{"formula": "KTaO3", "sg": "Pm-3m", "xc": "hybrid DFT (HSE06)", "remark": "doubtful: two programs disagree under PBEsol", "mean nearest-neighbour (NN) spacing [Å]": 2.159}
{"formula": "orthorhombic Ga4ScHf", "sg": "No. 51", "case": "SL with (m, n) = (2, 2)", "xc": "DFT (r2SCAN)", "remark": "doubtful", "mean nearest-neighbour (NN) spacing [Å]": 2.602, "unit-cell parameter a [Å]": 4.233, "b lattice parameter [Å]": 3.330, "unit cell dimension c [Å]": 14.65}